- amorphous InGaZnO4 of low density (5.24 g/cm³), Zn atom (bonded to 4 O at 1.96 to 2.05 Å), defect-free, quenched sample 8: LAK on r²SCAN geometries (remark: such values missed their lab check; a learned potential made the glass; the sign means little, as η is near 1) ⁶⁷Zn NMR quadrupolar coupling parameter C_Q 13.3 MHz